Computed values

We ran r2SCAN+rVV10 on a single Fe adatom on Nb(110) (remark: functionals disagree on its spin) and found that its distance to the nearest Nb atom (at its lowest site) is 2.48 Å, its height above the clean surface's outermost atom (at its lowest site) is 1.77 Å, its Bader charge (at its lowest site) is -0.36 e and its magnitude of its Hirshfeld spin moment (at its lowest site) is 2.80 μB.
When the reactant complex of the gas-phase protolysis Rh(CH2CHCH2)(CO)2 + PH3 → Rh(PH2)(CO)2 + CH3CHCH2 (singlet) is calculated with PBE0-D3(BJ)//ωB97X-D3(BJ) (remark: not checked against measurements), the enthalpy at 298 K relative to the separated reactants is -46.7 kJ/mol.
When decomposition of adsorbed CH3C(O)2CC(O)O to adsorbed CH3C(O)O and adsorbed CC(O)O on the Rh(100) surface is calculated with RPBE//rev-vdW-DF2 (remark: not checked against measurements), the reaction energy (each species adsorbed separately) is -1.40 eV.
We ran RPBE//rev-vdW-DF2 on CH3C(CH2)CH2(ads) → CH3C(CH)CH2(ads) + H(ads) on Al/Cu-terminated θ-CuAl2(101) (remark: the surface itself rearranges) and found that its activation barrier from the adsorbed reactant is 1.26 eV.